Computed values

At the r2SCAN+D4 level, Rh1 Sb1 Se1 (#198) shows a net magnetic moment μ of 0.00 μ_B/atom.

According to DFT (r2SCAN), Fe2 Ni15 Y2 (#166) has a net magnetic moment μ of 0.70 μ_B/atom.

According to r2SCAN+rVV10, Ag2 As1 Cu1 S4 (#7) has a net magnetic moment μ of 0.00 μ_B/atom.

According to DFT (r2SCAN), Ni2 Rh1 Sc8 (#12) has a net magnetic moment μ of 0.00 μ_B/atom.

According to DFT (r2SCAN), Ir4 Sc5 Si10 (#127) has a net magnetic moment μ of 0.00 μ_B/atom.

At the hybrid DFT (HSE06) level, Cl5 Cs3 Na2 (#71) shows a net magnetic moment μ of 0.00 μ_B/atom.

According to DFT (r2SCAN), C4 Hf3 Nb1 (#221) has a net magnetic moment μ of 0.00 μ_B/atom.

At the r2SCAN+U level, Nb1 O6 V2 (#1) shows a net magnetic moment μ of 0.00 μ_B/atom.